| formula | case | theory | remark | integrated absorption intensity A gained per cell, as for one IR line of equal height [km/mol] |
|---|---|---|---|---|
| OH-terminated α-cristobalite SiO2(101) with 4.9 single Si-OH groups per nm² | gain peak (mostly the O-H stretch of hydrogen-bonded OH bonded to Si; the lower in wavenumber of 2 such) in the infrared difference spectrum (after less before, reacting groups only, field normal to the surface, 20 cm-1 line width) of the step Hf-O-H* + SiCl4 → Hf-O-SiCl3* + HCl (earlier: HfCl4 binds at O-H and loses Cl as HCl, then H2O replaces the grafted group's Cl with OH, releasing HCl (three times)), 1.6 nm² per periodic cell | r2SCAN+rVV10 | not checked against measurements; the product may have lower forms | 99 |
| Si(100)-(2×1), with one OH and one H on each dimer, and every OH on the same side of the row | gain peak (mostly the twist of CH2 bonded to C and N) in the infrared difference spectrum (after less before, reacting groups only, field normal to the surface, 20 cm-1 line width) of the step O-H* + Hf(NEtMe)4 → O-Hf(NEtMe)3* + HNEtMe, 1.2 nm² cell | r2SCAN+rVV10 | not checked against measurements; this method's intensities are noisy on Si and Ge, and weak ones by twofold or more; the product may have lower forms | 7.6 |